First-principles data

PBEsol run on (0001) beta-Si3N4 surface, 5.8 Å film finished: surface energy = 2.81 J/m2; vs lab value: Si3N4 (phase not stated): mean surface energy 1.8 J/m² (clean powder surface)
PBE run on (110) As1 Ga1 surface, 8.2 Å film finished: surface energy = 0.56 J/m2; vs lab value: surface energy 0.76 J/m² ((110) face, fracture surface energy)
PBEsol run on (110) zinc-blende CuCl surface, 11.2 Å film finished: surface energy = -0.10 J/m2
PET-OMAD-S (machine-learned potential) run on (11-20) trigonal Mg1 Se2 Zn1 surface (P3m1, #156), 6.1 Å film finished: surface energy = 0.40 J/m2
PET-OMat-S (machine-learned potential) run on (0001) hcp Cu surface (P63/mmc, #194), 12.3 Å film finished: surface energy = 1.40 J/m2; vs lab value: Cu (Fm-3m): mean surface energy 1.725 J/m² (crystal-vapour)
LDA run on Nb2AsP (Imm2), (010) surface, 5.1 Å film (remark: doubtful: it includes the strain energy of another functional's geometry) finished: surface energy = 2.92 J/m2
PET-OMat-S (machine-learned potential) run on (010) orthorhombic Al4 Ta1 Ti1 surface (Amm2, #38), 5.9 Å film finished: surface energy = 1.77 J/m2
LDA run on (11-20) rhombohedral C2 Ga1 V1 surface (R3m, #160), 6.6 Å film (remark: doubtful: it includes the strain energy of another functional's geometry) finished: surface energy = 2.17 J/m2